DFT-r2SCAN run on FeAs4 [C2/m], C substituting for As (next to 3 As and 1 Fe), 1 in 24 finished: energy of substitution = 3.2 eV
DFT-HSE06 run on BaMg2Au [R3m], Pd substituting for Au, 1 in 8 finished: energy of substitution = -0.2 eV
r2SCAN+SOC run on Ti5Ge3 [P63/mcm], Au substituting for Ge, 1 in 12 (remark: doubtful: it includes the strain energy of another functional's geometry) finished: energy of substitution = 1.2 eV
DFT-PBEsol run on tetragonal Mg-Au-In compound Mg3Au12In [No. 123], Cd substituting for Au (CdAu) (site 4 of 5), 1 in 24 finished: energy of substitution = 0.2 eV